Simulation summary

formula	space group	case	functional	remark	result
NbV4B6	Cmmm	Fe substituting for V (site 2 of 2), 1 in 16	DFT (r2SCAN)	doubtful: it includes the strain energy of another functional's geometry	ΔE_sub 1.82 eV
MoSiC2	R3m	neutral Si vacancy, 28-atom cell, from the pure elements	revTPSS	doubtful: it includes the strain energy of another functional's geometry	formation energy 3.82 eV
Y5Rh2Pt	Fmmm	neutral Rh vacancy, 32-atom cell, from the pure elements	hybrid DFT (HSE06)	doubtful: it includes the strain energy of another functional's geometry	formation energy 2.61 eV
YLuTa2O8	C2	neutral H interstitial, 24-atom cell, from the pure elements	DFT (PBEsol)	-	formation energy 1.86 eV
CuAg4Au3Al	Cm	-	DFT (PBEsol)	-	formation energy from the elements -0.11 eV atom⁻¹
La3Au3As2PH3	R3	-	DFT (r2SCAN)	-	polycrystalline transverse sound velocity 2.288 km/s; Debye temperature from elastic constants 286.7 K
BeAg2I4(101) surface	I-42m	5.6 Å film	HISS	-	electron affinity 2.59 eV
CaMgLa2(110) surface	P4mm	13.0 Å film	r2SCAN+SOC	-	electron work function 2.85 eV
ordered W0.8Mo0.2S1.2Te0.8	Cm	freestanding sheet, 2 layers	r2SCAN+D3(BJ)-ATM	-	cleavage energy Ecl 0.33 J/m2
Mg8In	I4/mmm	neutral interstitial B atom, 27-atom cell, Mg-rich	PET-OMat-S (machine-learned potential)	-	formation energy 1.16 eV
ordered Cu2HgGeTe3.5S0.5	P1	-	DFT (r2SCAN)	-	volumetric mass density 6.507 g/cm3; mean NN distance 2.520 angstrom; a-axis length 7.017 angstrom; unit-cell parameter b 7.297 angstrom; length of lattice vector c 8.603 angstrom; avg. distance from S to its 4 NNs 2.423 angstrom
Ti5Ru6Al	Immm	neutral interstitial H atom, 24-atom cell	hybrid DFT (HSE06)	-	DOS near EF (about ±0.4 eV) 0.143 states/eV per atom